At the optB88-vdW//rev-vdW-DF2 level, C2H2* -> 2 CH* on Si-terminated tetragonal MoSi2(112) (remark: not checked against measurements; the surface itself rearranges) shows a reaction energy at infinite separation of the adsorbed species of -0.63 eV.